Computed values

According to ωB97M-V//ωB97X-D3(BJ), the gas-phase dissociation HfMeF3⁻ → HfF3 + CH3⁻ (remark: not checked against measurements) has a dissociation energy at 0 K of 3.52 eV.